Simulation summary

formula  system  functional  remark  In 1s binding energy shift in the initial-state approximation, relative to the In mean in the pristine film [eV]  In 1s binding energy shift in the initial-state approximation, relative to the same atom without the defect [eV]
amorphous InGaZnO4 (cooled at 270 K/ps)  In atom (bonded to 6 O; 2.66 Å from the defect) at interstitial H (charge -1; as H on metal; nearest metals Zn at 1.6 Å, Zn at 2.0 Å, In at 2.7 Å, Ga at 2.8 Å and Zn at 3.1 Å)  r2SCAN  not checked against measurements; a learned potential made the glass; usually not the lowest form at this charge; includes a lasting rearrangement of the glass; without the cell's charged background, about 0.2 eV higher per unit of positive charge; with the core hole its sign may differ  0.01  0.15